Calculated properties

At the r2SCAN+U level, Mn3Cr(PO4)6 (space group R3) shows a K/G of 1.38, a longitudinal sound velocity v_L of 6.76 km s⁻¹, a transverse wave speed c_T of 4.10 km s⁻¹, an average sound velocity of 4.53 km s⁻¹, a θ_Debye of 592 K and an amorphous limit of the lattice thermal conductivity of 1.6 W m⁻¹ K⁻¹. According to r2SCAN, La3Re2O10 (space group C2/m) has a K/G of 2.32, a longitudinal sound velocity v_L of 5.15 km s⁻¹, a transverse wave speed c_T of 2.70 km s⁻¹, an average sound velocity of 3.02 km s⁻¹, a θ_Debye of 379 K and an amorphous limit of the lattice thermal conductivity of 1.0 W m⁻¹ K⁻¹. According to r2SCAN, BaSeF6 (space group R-3m, rhombohedral) has a K/G of 2.31, a longitudinal sound velocity v_L of 4.36 km s⁻¹, a transverse wave speed c_T of 2.28 km s⁻¹, an average sound velocity of 2.55 km s⁻¹, a θ_Debye of 309 K and an amorphous limit of the lattice thermal conductivity of 0.82 W m⁻¹ K⁻¹. At the r2SCAN level, LaFe3Si2 (space group P63/mmc, hexagonal) (remark: metallic, and in good metals electrons carry most of the heat) shows a K/G of 1.66, a longitudinal sound velocity v_L of 5.78 km s⁻¹, a transverse wave speed c_T of 3.34 km s⁻¹, an average sound velocity of 3.71 km s⁻¹, a θ_Debye of 435 K and an amorphous limit of the lattice thermal conductivity of 1.1 W m⁻¹ K⁻¹. According to r2SCAN, calcium pernitride (space group C2/c, monoclinic) (remark: metallic, and in good metals electrons carry most of the heat) has a K/G of 1.91, a longitudinal sound velocity v_L of 6.69 km s⁻¹, a transverse wave speed c_T of 3.71 km s⁻¹, an average sound velocity of 4.14 km s⁻¹, a θ_Debye of 525 K and an amorphous limit of the lattice thermal conductivity of 1.4 W m⁻¹ K⁻¹. According to r2SCAN, TiTa5Nb4 (space group P4/mmm, tetragonal) (remark: metallic, and in good metals electrons carry most of the heat) has a K/G of 3.70, a longitudinal sound velocity v_L of 4.44 km s⁻¹, a transverse wave speed c_T of 1.98 km s⁻¹, an average sound velocity of 2.24 km s⁻¹, a θ_Debye of 254 K and an amorphous limit of the lattice thermal conductivity of 0.68 W m⁻¹ K⁻¹. At the r2SCAN level, AgIn6Sn (space group P-1, triclinic) (remark: metallic, and in good metals electrons carry most of the heat) shows a K/G of 5.48, a longitudinal sound velocity v_L of 2.71 km s⁻¹, a transverse wave speed c_T of 1.04 km s⁻¹, an average sound velocity of 1.18 km s⁻¹, a θ_Debye of 116 K and an amorphous limit of the lattice thermal conductivity of 0.29 W m⁻¹ K⁻¹. At the r2SCAN level, V2CoIrGe2 (space group Pm, monoclinic) shows a K/G of 2.37, a longitudinal sound velocity v_L of 5.77 km s⁻¹, a transverse wave speed c_T of 3.00 km s⁻¹, an average sound velocity of 3.36 km s⁻¹, a θ_Debye of 406 K and an amorphous limit of the lattice thermal conductivity of 1.1 W m⁻¹ K⁻¹. According to r2SCAN, Sc6IrAl5 (space group Cmmm, orthorhombic) (remark: metallic, and in good metals electrons carry most of the heat) has a K/G of 2.06, a longitudinal sound velocity v_L of 5.86 km s⁻¹, a transverse wave speed c_T of 3.18 km s⁻¹, an average sound velocity of 3.55 km s⁻¹, a θ_Debye of 398 K and an amorphous limit of the lattice thermal conductivity of 0.97 W m⁻¹ K⁻¹. At the r2SCAN level, Sr4Mg3 (space group I4/mmm, tetragonal) (remark: metallic, and in good metals electrons carry most of the heat) shows a K/G of 1.59, a longitudinal sound velocity v_L of 3.61 km s⁻¹, a transverse wave speed c_T of 2.11 km s⁻¹, an average sound velocity of 2.34 km s⁻¹, a θ_Debye of 203 K and an amorphous limit of the lattice thermal conductivity of 0.37 W m⁻¹ K⁻¹. According to r2SCAN, ScRuRhAl (space group Pmmm, orthorhombic) (remark: metallic, and in good metals electrons carry most of the heat) has a K/G of 2.09, a longitudinal sound velocity v_L of 6.16 km s⁻¹, a transverse wave speed c_T of 3.33 km s⁻¹, an average sound velocity of 3.72 km s⁻¹, a θ_Debye of 452 K and an amorphous limit of the lattice thermal conductivity of 1.2 W m⁻¹ K⁻¹. According to r2SCAN, Y3RhIn3Sn2 (space group P-62m, hexagonal) (remark: metallic, and in good metals electrons carry most of the heat) has a K/G of 1.58, a longitudinal sound velocity v_L of 4.44 km s⁻¹, a transverse wave speed c_T of 2.60 km s⁻¹, an average sound velocity of 2.88 km s⁻¹, a θ_Debye of 297 K and an amorphous limit of the lattice thermal conductivity of 0.64 W m⁻¹ K⁻¹. At the r2SCAN level, La4Pd12Ga (space group Im-3m, cubic) (remark: metallic, and in good metals electrons carry most of the heat) shows a K/G of 4.76, a longitudinal sound velocity v_L of 3.95 km s⁻¹, a transverse wave speed c_T of 1.60 km s⁻¹, an average sound velocity of 1.81 km s⁻¹, a θ_Debye of 203 K and an amorphous limit of the lattice thermal conductivity of 0.56 W m⁻¹ K⁻¹. At the r2SCAN+rVV10 level, Sc2BiTe (space group R-3m, rhombohedral) (remark: metallic, and in good metals electrons carry most of the heat) shows a K/G of 1.73, a longitudinal sound velocity v_L of 4.17 km s⁻¹, a transverse wave speed c_T of 2.38 km s⁻¹, an average sound velocity of 2.65 km s⁻¹, a θ_Debye of 266 K and an amorphous limit of the lattice thermal conductivity of 0.57 W m⁻¹ K⁻¹. According to r2SCAN, Ca2AgSn5 (space group I-42m, tetragonal) (remark: metallic, and in good metals electrons carry most of the heat) has a K/G of 3.40, a longitudinal sound velocity v_L of 2.97 km s⁻¹, a transverse wave speed c_T of 1.36 km s⁻¹, an average sound velocity of 1.54 km s⁻¹, a θ_Debye of 154 K and an amorphous limit of the lattice thermal conductivity of 0.36 W m⁻¹ K⁻¹. At the r2SCAN+rVV10 level, Sr2Sn(Se4)(OH)6·6H2O (space group P-1) shows a K/G of 2.47, a longitudinal sound velocity v_L of 3.99 km s⁻¹, a transverse wave speed c_T of 2.05 km s⁻¹, an average sound velocity of 2.29 km s⁻¹, a θ_Debye of 306 K and an amorphous limit of the lattice thermal conductivity of 0.91 W m⁻¹ K⁻¹. At the r2SCAN level, 2H-LiNbS2 (space group P63/mmc) shows a K/G of 1.41, a longitudinal sound velocity v_L of 6.27 km s⁻¹, a transverse wave speed c_T of 3.79 km s⁻¹, an average sound velocity of 4.19 km s⁻¹, a θ_Debye of 496 K and an amorphous limit of the lattice thermal conductivity of 1.2 W m⁻¹ K⁻¹. At the r2SCAN level, SrIr2As2 (space group I4/mmm) (remark: metallic, and in good metals electrons carry most of the heat) shows a K/G of 2.60, a longitudinal sound velocity v_L of 4.33 km s⁻¹, a transverse wave speed c_T of 2.18 km s⁻¹, an average sound velocity of 2.45 km s⁻¹, a θ_Debye of 271 K and an amorphous limit of the lattice thermal conductivity of 0.67 W m⁻¹ K⁻¹. At the r2SCAN level, NiIr3 (space group P4/mmm, tetragonal) (remark: metallic, and in good metals electrons carry most of the heat) shows a K/G of 1.67, a longitudinal sound velocity v_L of 5.42 km s⁻¹, a transverse wave speed c_T of 3.13 km s⁻¹, an average sound velocity of 3.47 km s⁻¹, a θ_Debye of 436 K and an amorphous limit of the lattice thermal conductivity of 1.2 W m⁻¹ K⁻¹. At the r2SCAN level, CuPtTeO6 (space group C2/c, monoclinic) shows a K/G of 2.54, a longitudinal sound velocity v_L of 4.98 km s⁻¹, a transverse wave speed c_T of 2.53 km s⁻¹, an average sound velocity of 2.84 km s⁻¹, a θ_Debye of 376 K and an amorphous limit of the lattice thermal conductivity of 1.1 W m⁻¹ K⁻¹. According to r2SCAN, Sc4Ir7P6 (space group Im-3m, cubic) (remark: metallic, and in good metals electrons carry most of the heat) has a K/G of 2.87, a longitudinal sound velocity v_L of 5.17 km s⁻¹, a transverse wave speed c_T of 2.52 km s⁻¹, an average sound velocity of 2.83 km s⁻¹, a θ_Debye of 343 K and an amorphous limit of the lattice thermal conductivity of 0.94 W m⁻¹ K⁻¹. According to r2SCAN, Th2Re2Si2C (space group C2/m, monoclinic) (remark: metallic, and in good metals electrons carry most of the heat) has a K/G of 1.89, a longitudinal sound velocity v_L of 4.61 km s⁻¹, a transverse wave speed c_T of 2.57 km s⁻¹, an average sound velocity of 2.86 km s⁻¹, a θ_Debye of 322 K and an amorphous limit of the lattice thermal conductivity of 0.77 W m⁻¹ K⁻¹. At the r2SCAN level, Sr2Pt3Zn (space group P63/mmc, hexagonal) (remark: metallic, and in good metals electrons carry most of the heat) shows a K/G of 2.61, a longitudinal sound velocity v_L of 3.72 km s⁻¹, a transverse wave speed c_T of 1.87 km s⁻¹, an average sound velocity of 2.10 km s⁻¹, a θ_Debye of 231 K and an amorphous limit of the lattice thermal conductivity of 0.56 W m⁻¹ K⁻¹. At the r2SCAN level, TaV2W2Si10 (space group I4/mmm) (remark: metallic, and in good metals electrons carry most of the heat) shows a K/G of 1.16, a longitudinal sound velocity v_L of 7.56 km s⁻¹, a transverse wave speed c_T of 4.78 km s⁻¹, an average sound velocity of 5.26 km s⁻¹, a θ_Debye of 661 K and an amorphous limit of the lattice thermal conductivity of 1.7 W m⁻¹ K⁻¹.